DFT results

Compound	System	Method	Remark	Defect contribution to the mean phonon scattering rate at 1.5 THz [ns⁻¹]	Defect contribution to the mean phonon scattering rate at 2 THz [ns⁻¹]	Defect contribution to the mean phonon scattering rate at 3 THz [ns⁻¹]	Defect contribution to the mean phonon scattering rate at 4 THz [ns⁻¹]	Defect contribution to the mean phonon scattering rate at 6 THz [ns⁻¹]	Defect contribution to the mean phonon scattering rate at 8 THz [ns⁻¹]
alpha-gallium sesquioxide	Ni_Ga, defect charge -1, spin moment 2 μB, concentration 1·10²⁰ cm⁻³, neglecting scattering by free electrons and holes	HSE06 (partly with r2SCAN force constants) + T-matrix and Boltzmann transport	the same calculation in r2SCAN missed its lab check on dopants that give free carriers; the defect's scattering is probably a little low; leaves out scattering by the defect's spin or reorientation	0.078	0.30	2.5	16	21	18